DFT (LDA) gives GaN in the NaCl (B1) structure containing 8.33% beryllium and 8.33% titanium on the metal sites (σ = 0, single SQS configuration, Ga40Be4Ti4N48) (remark: the same calculation in HSE06 missed its lab check) a theoretical band gap (counting any defect levels) of 1.3 eV.

DFT (r2SCAN) gives N(O) in A-lanthanum(III) oxide (total magnetization (μB): 2 for q = +3, 1 for q = +2) (remark: one charge is never the lowest (negative U); such energies were too low in their lab check) a vertical emission energy if radiative (electron capture at charge +3) of 2.17 eV.

hybrid DFT (HSE06) gives a freestanding 2H-phase MoS2 monolayer with one S atom replaced by F under 2% in-plane biaxial tension (remark: a lower bound, as the guest's own compounds aren't counted; not checked against measurements) a formation energy when neutral (Mo-rich, with F from F2 gas) of -1.75 eV and a formation energy when neutral (S-rich, with F from F2 gas) of -0.31 eV.

HSE06//r²SCAN+rVV10 gives the removal of one surface atom as GeH4(g) on Ge(110):H with one H on every top-layer Ge atom, plus 4.4 adsorbed H per nm² (1.36 nm² slab cell) (remark: not checked against measurements; a rebuilt layer, which a real surface needn't reach; an upper bound) a removal energy (at the easiest site found, with any ligands taken from the surface) of 0.54 eV.

DFT (r2SCAN) gives BeO:Zn (8.33 cat%), layered hexagonal structure with the layers fixed flat (σ = 0, single SQS configuration, Be44Zn4O48) (remark: not checked against measurements) a lattice constant a of 2.733 Å and a lattice constant c of 5.328 Å.

RPBE on r²SCAN geometries predicts that K on Si's site in Ni2Si (space group Pnma) (rich limits set by the pure elements or spontaneous vacancies, ignoring other compounds) (remark: not checked against measurements) has a solution energy (Ni-rich, K from bulk K) of 4.39 eV and a solution energy (Si-rich, K from bulk K) of 5.93 eV.

RPBE on rescaled r²SCAN geometries gives the Si-Cl complex formed by replacing two Mo atoms with one Si and one Cl in molybdenum (space group Im-3m, no. 229) (108 sites, pair separation 3.15 Å, site-to-site distance 2.73 Å, zero shared host neighbours) (remark: the same calculation in r2SCAN missed its lab check on indium's pairs in Cu and Ag; may not be converged with the k-mesh) a binding energy (positive if they attract) of 0.015 eV.

harmonic transition-state theory on RPBE//rev-vdW-DF2 gives the reaction Me-amd* → CH3NC(CH3)NCH2* + H* on Ru(10-15) precovered with 23.6 B per nm² (1.35 nm² cell, Me-amd: N,N'-dimethylacetamidinate) (remark: the surface itself rearranges; the layer rearranges into a higher form than its reference, and a lower one may exist; the barrier may be far too high, as the path may not begin at the reactant's lowest pose; the search may have missed a lower arrangement of the layer; the barrier may be too low, as DFT didn't follow the whole path) a log10 of the forward rate constant in s⁻¹ (200 °C) of -2.9, a log10 of the forward rate constant in s⁻¹ (300 °C) of -0.3 and a log10 of the forward rate constant in s⁻¹ (400 °C) of 1.6.

DFT (PBEsol) gives Zn5/Ti(0001) (lowest-energy non-flat-lying structure) (remark: the program warned about an electronic state; the slab's magnetism may be an artefact; the heaped form may be barely stable, or a saddle) a shortest Zn-Zn distance within the cluster of 2.48 Å, a shortest distance to a surface Ti atom of 2.53 Å, a net Hirshfeld spin moment on the cluster of 0.0 μB and an adhesion energy against the free cluster frozen in this shape (positive if bound) of 7.65 eV.

DFT (r2SCAN) predicts that heavily doped GaP (F-43m) with 1.56% substitution of P by Ge ([Ge] = 3.9×10²⁰ cm⁻³) (periodic charge-neutral doping, pristine r2SCAN lattice constants, SOC not included) (remark: not checked against measurements; the mass is rough, as the band is strongly mixed) has a band velocity relative to the undoped band's (corrected for the array's band folding, at the Fermi surface) of 0.88.

r²SCAN ΔSCF on r²SCAN+rVV10 geometries predicts that a surface In atom (bonded to 2 P, and to O of the adsorbate; 0.6 Å below the adsorbate-free surface's top heavy atom) beside reacted RuO4 (split into O3Ru (on In and P) and O (on In and P)) on pristine InP (110) facet (at a coverage of 0.68/nm²) (remark: its lab check passed, but had no case like this; its calibration, in a metal, may not carry over; other products may be lower) has a core-level In 3d5/2 binding energy (from the vacuum level of the adsorbate-free surface, calibrated to one measured line) of 450.05 eV.

PBEsol on rescaled r²SCAN geometries gives Br at a vacancy trap on the Pt sublattice of platinum dialuminide (space group Fm-3m, no. 225) (remark: not checked against measurements; the lowest interstitial has a host atom off its site, which may take a high barrier to reach; in the undisturbed crystal it would dissolve less, bind to vacancies much more strongly and perhaps move faster) a log10 of the vacancies per host atom needed to trap half of the Br (100 °C) of -28.3, a log10 of the vacancies per host atom needed to trap half of the Br (400 °C) of -15.6 and a log10 of the vacancies per host atom needed to trap half of the Br (800 °C) of -9.7.

HSE06+D3(BJ) gives an O vacancy with added N near the interface of amorphous HfO2 on monolayer WS2 (1.1 Å into the amorphous HfO2 from interface 1) (remark: one site in one model; this method missed its lab check) an isotropic N-14 hyperfine coupling of the atom with the most spin (charge state 0) of 23.7 MHz.

r²SCAN on r²SCAN+rVV10 geometries predicts that 2H-MoTe2 (space group P63/mmc) with V replacing 4.17% of the Mo atoms (5.4×10²⁰ cm⁻³) (neutral dopants periodically arranged in the layered bulk, cell fixed to the undoped r2SCAN+rVV10 one, spin-orbit interaction omitted) (remark: not checked against measurements) has a shift of the valence band edge on doping (aligned at the host's cores) of 0.056 eV, a spectral weight kept by the valence band edge of 95 %, a share of the valence band edge on V of 5.5 %, a shift of the conduction band edge on doping (aligned at the host's cores) of 0.026 eV, a spectral weight kept by the conduction band edge of 99 % and a share of the conduction band edge on V of 2.3 %.

HSE06 on r²SCAN geometries predicts that an O atom (bonded to 3 Ga; 2.15 Å from the defect) at interstitial H (charge +1; as a hydroxyl; nearest metals Ga at 2.4 Å, Zn at 2.5 Å, Zn at 2.6 Å, Ga at 2.8 Å and Ga at 3.1 Å) in amorphous ternary oxide containing gallium and zinc in a mole ratio of 2 to 1 (remark: such values missed their lab check; a learned potential made the glass) has a quadrupole coupling C_Q of ¹⁷O of 5.25 MHz.

LAK on r²SCAN geometries gives an O atom (bonded to 3 Ga; to 3 Ga and 1 Zn without the defect; 2.41 Å from the defect) at interstitial H (charge +1; as a hydroxyl; nearest metals Ga at 2.4 Å, Ga at 2.4 Å, Zn at 2.4 Å, Ga at 2.8 Å and Zn at 3.1 Å) in amorphous In-Ga-Zn oxide (In:Ga:Zn = 1:4:1) (remark: such values missed their lab check; a learned potential made the glass) a quadrupole coupling C_Q of ¹⁷O of 3.81 MHz.

LAK on r²SCAN geometries gives an O atom (bonded to 1 In and 3 Zn; 2.81 Å from the defect) at an O vacancy with one H 2.6 Å away (charge -1; as H on metal; the missing O was bonded to 1 Ga and 3 Zn; the metals nearest to the vacant site are Ga at 1.5 Å, Zn at 1.7 Å, Zn at 1.8 Å, Zn at 3.0 Å and Ga at 3.3 Å) in a-In–Ga–Zn–O with cation ratio In:Ga:Zn = 1:3:2 (remark: such values missed their lab check; a learned potential made the glass; metals trap two of the electrons, and in HSE06 such forms are almost never as stable as charge +1) a quadrupole coupling C_Q of ¹⁷O of 2.91 MHz.

harmonic transition-state theory on rev-vdW-DF2 gives the reaction Al(C2H5)3F* + ZrF3* → Al(C2H5)2F* + Zr(C2H5)F3* on Al-terminated D023-ZrAl3(110) (remark: this method missed its lab check on barriers; the path's real top is probably higher; only an estimate, as no saddle converged) a log10 of the forward rate constant in s⁻¹ (200 °C, per site at unit coverages) of 10.8, a log10 of the forward rate constant in s⁻¹ (300 °C, per site at unit coverages) of 11.1, a log10 of the forward rate constant in s⁻¹ (400 °C, per site at unit coverages) of 11.4 and a log10 of the backward rate constant in s⁻¹ (300 °C, per site at unit coverages) of 4.3.

r²SCAN-D4//ωB97X-D3(BJ) gives the gas-phase dissociation Sc(NH2)(OEt)2 → Sc(OEt)2 + NH2 (remark: not checked against measurements) a bond dissociation energy at 0 K of 4.06 eV.

optB88-vdW on rev-vdW-DF2 geometries predicts that an ordered monolayer of the sulfonic acid C18H38O3S (R-SO3H → RSO3* + H*, R = octadecyl, H* on a surface anion) on bare monoclinic ZrO2(001) (2.48 molecules per nm², 2 per cell) (remark: not checked against measurements; the surface may rebuild to a lower form; includes a rearrangement of the surface) has a reaction energy per molecule (from the uncoated surface and the gas, negative if favourable) of -4.81 eV.

a mean-field microkinetic model on RPBE//rev-vdW-DF2 (worse than guessing on published processes) gives thermal ALD of TiSi2 on Si-terminated C49-TiSi2(021) (axes a < c < b) from Ti(N(CH3)2)3Cp, then Si2H6 (doses: 10 Pa for 2 s then 100 Pa for 10 s, with 5 s purges) (remark: this model missed its lab check; the model has no sink for the precursor's carbon, so any that stays limits growth; no growth of TiSi2; that may be false, as this functional puts deposition too far uphill; not yet steady) a net Si growth per cycle (400 °C) of 0.00 atoms/nm² and a net Ti growth per cycle (400 °C) of 0.00 atoms/nm².

RPBE on rescaled r²SCAN geometries gives a freestanding 3.09-nm-thick (101)-oriented thin film of intermetallic Os2Al3 (space group I4/mmm, no. 139) (51-layer slab, Al-terminated on both sides, outermost Al–Al interlayer spacing 0.59 Å before relaxation) (remark: functionals differ widely on its moments) a density of states at the Fermi level of 0.353 states/(eV atom).

hybrid DFT (HSE06) gives interstitial H near the interfaces of the Hf0.5Zr0.5O2/SiO2/Si(001) structure (0.7 Å inside amorphous SiO2 from interface 1 between SiO2 and the upper (001) surface of Si, coordinated by 2 Si (q = +1) or 1 Si (q = -1)) (remark: one site in one model; not converged with the cell's size; its depth differs with its charge; this method missed its lab check; includes rebonding) a mass-weighted displacement ΔQ between the charge states (+1/-1) of 16.7 amu^½ Å.

LAK on r²SCAN geometries predicts that an In atom (bonded to 4 O at 2.01 to 2.12 Å) in a-In–Ga–Zn–O with cation ratio In:Ga:Zn = 2:3:1 (sample 6, generated by quenching, no defect introduced) (remark: such values missed their lab check, which had only other elements; a learned potential made the glass) has a quadrupole coupling C_Q of ¹¹⁵In of 201 MHz.

hybrid DFT (HSE06) predicts that defect complex of N_O and F near the interface of amorphous SiO2 on amorphous InGaZnO4 (z = 1.3 Å into amorphous InGaZnO4, with z = 0 at interface 1) (remark: one site in one model; includes a wider rearrangement of the stack; an unsure charge correction; its depth differs with its charge; not checked against measurements) has a binding energy (positive if bound) relative to a free F atom (charge +6 before and after) of 5.35 eV, a binding energy (positive if bound) relative to a free F atom (charge +4 before and after) of 4.79 eV, a binding energy (positive if bound) relative to a free F atom (charge +3 before and after) of 4.06 eV, a binding energy (positive if bound) relative to a free F atom (charge +2 before and after) of 4.40 eV, a binding energy (positive if bound) relative to a free F atom (charge +1 before and after) of 4.60 eV and a binding energy (positive if bound) relative to a free F atom (Fermi level at the VBM of amorphous InGaZnO4) of 3.42 eV.

DFT (r2SCAN) gives Pca2₁ Hf0.75Zr0.25O2 with 3.12% Ca on cation sites, compensated by vacancies on 1.56% of O sites (unstressed, one Hf23Zr8CaO63 SQS, uniform polarization inversion, polar → tetragonal → reversed polar) (remark: the same calculation in r2SCAN+rVV10 missed its lab check; real films switch at far lower fields) an intrinsic coercive field from the path's steepest slope (forward) of 12.6 MV/cm and an intrinsic coercive field from the path's steepest slope (backward) of 11.0 MV/cm.

r²SCAN with HSE06 band edges + a polaron self-interaction correction gives Si(Se) in ordered Mg0.125Zn0.875Se (space group F-43m, no. 216) (ordered-alloy host, Wyckoff position 16e, coordinated by 4 Zn atoms (mean bond length 2.47 Å)) (remark: may be too deep; the host's gap may be too narrow) a transition level above valence band (-1/-2) of 2.00 eV and a transition level below conduction band (-1/-2) of 0.49 eV.

DFT (r2SCAN) gives MgZnO2 (Pmc21) with Sb on 3.12% of the Mg sites (6.6×10²⁰ cm⁻³) (ordered alloy, periodic array of neutral dopants, at the undoped r2SCAN lattice, no spin-orbit coupling) (remark: not checked against measurements; one dopant per cell can't show mixed charge states) a number of free electrons per dopant of 1.

LAK ΔSCF on r²SCAN geometries gives an O atom (neighbours Ga at 1.93 Å (which has 5 O), Ga at 1.95 Å (4 O), Zn at 2.01 Å (4 O), Zn at 2.22 Å (4 O); 2.64 Å from the defect) at an O vacancy (charge 0; the missing O was bonded to 1 Ga and 3 Zn; nearest metals Zn at 1.4 Å, Zn at 1.8 Å, Zn at 2.1 Å, Ga at 2.2 Å and Ga at 3.5 Å) in amorphous ternary oxide containing gallium and zinc in a mole ratio of 1 to 1 (remark: not checked against measurements; a learned potential made the glass) a core-level O 1s binding-energy shift (relative to its element's mean in the defect-free film) of -0.02 eV.

LAK with a full core hole on r²SCAN geometries gives an O atom (of a hydroxyl; neighbours Ga at 1.90 Å (which has 5 O), Ga at 2.10 Å (6 O); H at 0.973 Å; 0.97 Å from the defect) at interstitial H (charge +1; as a hydroxyl; nearest metals Ga at 2.3 Å, Ga at 2.6 Å, Ga at 2.7 Å, Ga at 2.7 Å and Ga at 2.9 Å) in amorphous Ga2O3 (remark: such values missed their lab check; a learned potential made the glass) a shift of the onset of the O K-edge absorption (relative to the same atom without the defect) of 1.98 eV and a shift of the centroid of the O K-edge absorption (relative to the same atom without the defect) of 0.54 eV.

DFT (r2SCAN) predicts that an O atom (bonded to 3 Ga; 3.07 Å from the defect) at interstitial H (charge +1; as a hydroxyl; nearest metals Ga at 2.4 Å, Ga at 2.4 Å, Ga at 2.6 Å, Zn at 2.7 Å and Zn at 3.1 Å) in amorphous Ga-Zn oxide (Ga:Zn = 5:1) (remark: not checked against measurements; a learned potential made the glass; without the cell's charged background, about 0.2 eV higher per unit of positive charge; with the core hole its sign may differ) has an initial-state O 1s binding-energy shift (relative to its element's mean in the defect-free film) of 0.58 eV and an initial-state O 1s binding-energy shift (relative to the same atom without the defect) of -0.20 eV.

DFT (r2SCAN) gives an In atom (bonded to 5 O; 2.97 Å from the defect) at interstitial H (charge -1; as a hydroxyl; nearest metals In at 2.4 Å, In at 2.5 Å, In at 2.7 Å, In at 2.9 Å and In at 2.9 Å) in amorphous-phase In2O3 (remark: not checked against measurements; a learned potential made the glass; it may ionize in a larger cell; metals trap two of the electrons, and in HSE06 such forms are almost never as stable as charge +1; includes a lasting rearrangement of the glass; without the cell's charged background, about 0.2 eV higher per unit of positive charge; with the core hole its sign may differ) an initial-state In 1s binding-energy shift (relative to its element's mean in the defect-free film) of 0.21 eV and an initial-state In 1s binding-energy shift (relative to the same atom without the defect) of 0.15 eV.